Calculated properties

Si2CN4 (space group Aea2, No. 41), Mn at the Si position (MnSi), 25% Mn-doped by LDA -> net spin magnetisation per cell 3 Bohr magnetons, highest spin moment of any atom 2.564 Bohr magnetons
Y3CoAl3Si2 (space group P31m, No. 157), neutral Si vacancy (VSi), 27-atom host supercell by r2SCAN -> DOS within ~0.4 eV of E_F 0.398 states/eV per atom